First-principles data

According to r2SCAN, the Σ13 (111) twist grain boundary in fcc Rh has a minimum Rh-Rh distance of 2.47 Å.